Simulation summary

## splitting of CHCHCHCHCHCH* into co-products CHCHCHCH* and C2H2* on the (110) face of molybdenum
r2SCAN+rVV10//rev-vdW-DF2 results
remark: the same calculation in rev-vdW-DF2 missed its lab check
activation barrier from the adsorbed reactant: 0.52 eV

## cyclo[C(CH2CH3)CH2CH2CH2CHCH]* → cyclo[C(CH2CH3)CH2CH2CHCHCH]* + H* on Ru(0001)
r2SCAN+rVV10//rev-vdW-DF2 results
remark: the same calculation in rev-vdW-DF2 missed its lab check
activation barrier from the adsorbed reactant: 0.58 eV

## O–P bond cleavage in adsorbed PO on Rh(211), leaving O* and P*
optB88-vdW//rev-vdW-DF2 results
remark: the same calculation in rev-vdW-DF2 missed its lab check
activation barrier from the adsorbed reactant: 0.89 eV

## reaction SiH2N(C(CH3)(NCH(CH3)2))(CH(CH3)2)* → iPr-amd* + SiH2* on Ni/Si-terminated NiSi(010) (axes b < a < c), iPr-amd: N,N'-diisopropylacetamidinate
r2SCAN+rVV10//rev-vdW-DF2 results
remark: the same calculation in rev-vdW-DF2 missed its lab check
activation barrier from the adsorbed reactant: 0.78 eV

## decomposition of surface-bound HCOO to surface-bound HCO and oxygen adatom on Ir(211)
r2SCAN+rVV10//rev-vdW-DF2 results
remark: the same calculation in rev-vdW-DF2 missed its lab check
activation barrier from the adsorbed reactant: 1.38 eV

## surface dissociation step CH3N(CH3)CH2C* + * → CH3N(CH3)CHC* + H* on Al/Ni-terminated NiAl(110)
RPBE//rev-vdW-DF2 results
activation barrier from the adsorbed reactant: 0.95 eV

## hydrogen loss from adsorbed SiH3F (SiH3F* → SiH2F* + H*) on the Mo/Si-terminated (110) slab of tetragonal MoSi2
RPBE//rev-vdW-DF2 results
remark: it probably has a faster way to split
activation barrier from the adsorbed reactant: 0.04 eV
energy of the transition state relative to the gas-phase reactant: -0.64 eV

## transfer of one H atom from adsorbed cyclo[CCCHCHCHCH] to the surface, giving cyclo[CCCCHCHCH]*, on the aluminum-terminated (110) facet of Al3Ti
rev-vdW-DF2 results
remark: this method missed its lab check
activation barrier from the adsorbed reactant: 1.58 eV

## decomposition of surface-bound SiH2I to surface-bound SiHI and hydrogen adatom on Cu(111)
RPBE//rev-vdW-DF2 results
activation barrier from the adsorbed reactant: 0.52 eV

## SiI2OC(CH3)(CHC(CH3)(O))* → SiIOC(CH3)(CHC(CH3)(O))* + I* on the Si-terminated PtSi(011) surface (b < a < c)
rev-vdW-DF2 results
remark: this method missed its lab check
activation barrier from the adsorbed reactant: 0.17 eV

## loss of Cl from Al(N(CH3)2)2Cl* to form Al(N(CH3)2)2* + Cl* on the CoAl(110) facet with a mixed aluminum–cobalt top layer
optB88-vdW//rev-vdW-DF2 results
remark: the same calculation in rev-vdW-DF2 missed its lab check; the barrier may be far too high, as the path may not begin at the reactant's lowest pose
activation barrier from the adsorbed reactant: 0.45 eV
energy of the transition state relative to the gas-phase reactant: -2.30 eV

## surface dissociation step CH3NHCHCH2* + * → CH3NHCHCH* + H* on Co/Si-terminated CoSi(100)
rev-vdW-DF2 results
remark: this method missed its lab check
activation barrier from the adsorbed reactant: 1.00 eV
energy of the transition state relative to the gas-phase reactant: -0.81 eV

## cleavage of hydrogen from surface-bound Ru(OH), with RuO and H both staying adsorbed, on RuAl(100) terminated by aluminum
RPBE//rev-vdW-DF2 results
activation barrier from the adsorbed reactant: 1.34 eV

## cleavage of hydrogen from surface-bound SiH3Cl, with SiH2Cl and H both staying adsorbed, on CoSi2(111) terminated by silicon
RPBE//rev-vdW-DF2 results
remark: DFT didn't follow the whole path; the reactant is unbound in this method, so this means little
activation barrier from the adsorbed reactant: 0.40 eV

## IrF5(ads) → IrF4(ads) + F(ads) on Si-terminated IrSi(011) (axes b < a < c)
optB88-vdW//rev-vdW-DF2 results
remark: the same calculation in rev-vdW-DF2 missed its lab check
activation barrier from the adsorbed reactant: 0.17 eV

## reaction Ru(cyclo[CH2CHCHCHCHCH])(C6H6)* → Ru(C6H6)* + cyclo[CH2CHCHCHCHCH]* on Ru/Si-terminated CsCl-type RuSi(110)
rev-vdW-DF2 results
remark: this method missed its lab check
activation barrier from the adsorbed reactant: 1.06 eV

## Ta(CH2)_ads → Ta_ads + CH2_ads step on the Si-terminated TaSi2(10-12) surface
optB88-vdW//rev-vdW-DF2 results
remark: the same calculation in rev-vdW-DF2 missed its lab check; the barrier may be too low, as DFT didn't follow the whole path
activation barrier from the adsorbed reactant: 1.02 eV